Computed values

[r2SCAN] KNa2SbO4 in I-42m: mean electron mass = 0.48 m_e
[PBEsol] HfNb₃Se₆ in R3̄: mean electron mass = 0.80 m_e
[PBEsol] Cu4HfTe4 in I-42m: mean electron mass = 0.48 m_e
[WC] BiBrCaS₂ in C2/m: mean electron mass = 0.35 m_e